First-principles data

- adsorbate-free (111) surface of CoSi2 with Si/Co/Si as its top three atomic layers, P atom (bonded to 3 Si and Co of the surface) of reacted PCl3 (split into P (on Co and Si), 2 × Cl (on Si) and Cl (on Co and Si)), coverage 0.91 per nm²: RPBE ΔSCF on r2SCAN+rVV10 geometries (remark: not checked against measurements; other products may be lower) core-level P 2p3/2 binding-energy shift (relative to P bonded to 3 Cl in gaseous PCl3, after adding the adsorbate-free surface's work function) -5.26 eV